DFT results

1. Ti6PtAl in Pm-3: HSE06 Poisson's ratio (Hill) 0.328, vL (polycrystal) 5.857 km/s, vt (polycrystal) 2.965 km/s, Debye temperature from elastic constants 391.2 K
2. Ta₂HfAsP₂ in No. 38: optB88-vdW (remark: doubtful: it includes the strain energy of another functional's geometry) ΔHf -0.83 eV per atom
3. In₂Al₃GaAs₄P₂ in No. 8, external pressure of 3 GPa: HSE06 lowest zone-center optical phonon frequency (negative if imaginary) 38.75 cm-1
4. HfPtSi in No. 216, -2% [001] uniaxial strain: LDA energy relative to the unstrained structure 3.468 meV/atom, longitudinal stress in uniaxial tension (+) or compression (−) -3.080 GPa